ωB97M-V/SMD//B3LYP-D4 with 12 explicit outer waters run on aqueous [Au(SO3)(H2O)]⁻, linear, singlet, ligand bound by 1 S; ligand, in any protonation state: sulfite finished: total IAO charge on the outer water molecules = -0.24 e
r2SCAN+rVV10 run on a shorted capacitor of tetragonal (P4mm) BaTiO3 (001) between Co-ended CoAl(001) electrodes, 16 cation planes thick, ending in TiO2 below and BaO above, CsCl-type CoAl strained to fit the film, abrupt single-domain model, polarized away from the top interface, at the interface that the polarization points toward (remark: not checked against measurements) finished: O(film)–Co(electrode) contacts per unit interface area = 12.7 per nm², d_min(O_film–Co_electrode) = 1.88 Å, interatomic distance averaged over O(film)···Co(electrode) contacts = 1.88 Å, Ti(film)–Co(electrode) contacts per unit interface area = 25.4 per nm², d_min(Ti_film–Co_electrode) = 2.66 Å, interatomic distance averaged over Ti(film)···Co(electrode) contacts = 2.66 Å
RPBE//r2SCAN+rVV10 run on monoclinic HfO2(-111) ALD starting surface with 2.3 terminal hydroxyls and 2.3 bridging hydroxyls (OH) per nm², reaction (O)2Hf(NMe2)2* + H2O → (O)2Hf(NMe2)(OH)* + HNMe2 (co-reactant's ligand exchange; following O-H* + Hf(NMe2)4 → O-Hf(NMe2)3* + HNMe2 and then O-H* + O-Hf(NMe2)3* → (O)2Hf(NMe2)2* + HNMe2; the grafted Hf is bonded to four O of the surface), surface cell area 1.31 nm² (remark: not checked against measurements) finished: precursor-state adsorption energy before reaction (negative = bound) = -0.61 eV, reaction energy ΔE, separated reactants → separated products = -0.75 eV, reaction energy to the adsorbed product state, referenced to the separated reactants, before desorption = -1.11 eV, E_des (product) = 0.36 eV
RPBE//rev-vdW-DF2 run on the reaction Ni(tmeda)Cl* → NiCl* + tmeda* on Ni/Si-terminated NiSi(111), tmeda: tetramethylethylenediamine (remark: this method puts whole depositions too far uphill) finished: reaction energy at infinite separation of the adsorbed species = -0.16 eV
ωB97M-V//ωB97X-D3(BJ) run on gas-phase electron-impact dissociative ionization SiHClBr + e⁻ → H⁺ + SiClBr + 2e⁻ (remark: not checked against measurements) finished: thermochemical threshold E_th(0 K) = 15.32 eV
B2GP-PLYP-D3(BJ)//ωB97X-D3(BJ) run on gas-phase dissociative electron attachment e⁻ + RhCp(SMe2) → RhCp⁻ + Me2S (remark: not checked against measurements; a ground state's spin is unsure) finished: thermochemical threshold E_th(0 K) = 0.82 eV
LAK on r2SCAN geometries run on InGaZnO4 with an amorphous structure, O atom (bonded to 2 In and 1 Zn; 3.36 Å from the defect) at an O vacancy (charge +2; the missing O was bonded to 2 In and 1 Ga; nearest metals Ga at 2.4 Å, In at 2.5 Å, In at 2.5 Å, Ga at 3.0 Å and Zn at 3.1 Å) (remark: such values missed their lab check; a learned potential made the glass) finished: ¹⁷O NMR quadrupolar coupling parameter C_Q = 5.74 MHz
GGA-PBEsol run on Ir in Fm-3m, step along [010] on the (100) surface, unreconstructed, one layer high, from the vicinal (401) surface with terraces 7.7 Å wide (remark: the same calculation in r2SCAN+rVV10 missed its lab check) finished: step energy per repeat unit along the edge = 531 meV, step line energy = 138.5 meV/Å